Crystal & System & Functional & Remark & Initial-state O 1s core-level shift (CLS) from the mean O binding energy in the defect-free film [eV] & O 1s BE shift (initial state only, same atom, defective minus pristine) [eV] \\
\hline
a-InGaZnO$_4$ model prepared by cooling at 3 K/ps & O atom (bonded to 2 In and 1 Ga; 3.12 Å from the defect) at an O vacancy holding one H (charge -1; as H on metal; the missing O was bonded to 1 Ga and 2 Zn; nearest metals Ga at 1.8 Å, Zn at 2.0 Å, Zn at 2.7 Å, Ga at 3.0 Å and Ga at 3.3 Å) & DFT-r2SCAN & not checked against measurements; a learned potential made the glass; metals trap two of the electrons, and in HSE06 such forms are almost never as stable as charge +1; includes a lasting rearrangement of the glass; without the cell's charged background, about 0.2 eV higher per unit of positive charge; with the core hole its sign may differ & -0.41 & 0.08 \\